Sr$_2$HfGeO$_6$ (Fm-3m, cubic)
functional: PBEsol
electron band mass: 0.37 m₀

barium lead zirconium oxide BaPbZr$_2$O$_6$ (Pmm2, orthorhombic)
functional: PBE
electron band mass: 0.70 m₀

ZrGe3O8 (C222), -2% biaxial strain in the (100) plane
functional: PBE
electron band mass: 0.37 m₀

GeSiO4 (P321)
functional: r²SCAN
electron band mass: 0.57 m₀

TeMoO$_6$ (I4/m, tetragonal)
functional: TPSS
electron band mass: 0.34 m₀

ZrTi3O8 (Cm), +3% biaxial strain in the (010) plane, other dimensions held
functional: PBEsol
electron band mass: 0.83 m₀

matlockite-type SrFBr (P4/nmm)
functional: WC
electron band mass: 0.51 m₀

MgZn3O4 (P3m1)
functional: GLLB-SC
electron band mass: 0.30 m₀